DFT results

crystal  symmetry  case  theory  remark  E_surf [J/m^2]
marcasite-type OsAs₂  -  (110) slab  r2SCAN  -  1.67
ScRu₄Ga₄  I4mm, No. 107  (001) slab  r2SCAN  -  1.33
Tm₃Pd₃Ga₈  Immm, No. 71  (112) slab  r2SCAN  -  1.36
Ti₂RuIr₂GeSi  I2₁2₁2₁, No. 24  (110) slab  r2SCAN  may be polar  2.15
Ag₅CuV₂O₈  P1, No. 1  (21-4) slab  r2SCAN  -  0.50
Ho₂ScHfRe₆Ir₂  P3m1, No. 156  (01-12) slab  r2SCAN  -  2.61
ScGa₃N₄  Cm, No. 8  (010) slab  r2SCAN  -  1.60
GaTeI  Pnma, No. 62  (010) slab  r2SCAN+D4  -  0.10
Hf₈ON₂  C2/m, No. 12  (001) slab  r2SCAN  -  1.82
NiCuIn₃  P3m1, No. 156  (10-10) slab, non-spin-polarized  r2SCAN+rVV10  -  1.11
La₃Ta₃N₈  Pc, No. 7  (11-1) slab  r2SCAN  -  1.37
RhPt2  I4/mmm  (101) surface  r2SCAN+rVV10  -  2.54
RhAs₁₁S₁₂Br₁₂  P1, No. 1  (100) slab  r2SCAN+rVV10  -  0.20
LiMgZnGaTe₄  I-4, No. 82  (102) slab  r2SCAN+rVV10  -  0.44
ZnIr₂S₄  Fd-3m, No. 227  (110) slab  r2SCAN  may be polar  1.24
Fe2O(NO3)4  C2  (100) surface  r2SCAN+U+rVV10  -  0.18
Cs₂CdSe₂  Ibam, No. 72  (110) slab  r2SCAN+rVV10  -  0.26
Bi₃CuO₅  P2₁/m, No. 11  (001) slab  r2SCAN+U+rVV10  -  0.24
K₃PtO₄  C2/m, No. 12  (11-1) slab  r2SCAN  -  0.19
Li₁₁CuMo₆O₂₄  P1, No. 1  (101) slab  r2SCAN  -  0.48
Pd₃Pb₂Te₂  Pmmn, No. 59  (001) slab  r2SCAN+rVV10  -  0.32
Ba₂Th₃O₈  P-1, No. 2  (201) slab  r2SCAN  -  0.68
(NH₄)₃MgZn₄In₂F₁₅  C2, No. 5  (001) slab  r2SCAN  -  0.49
La4O4N  R-3m  (10-14) surface  r2SCAN+rVV10  -  1.08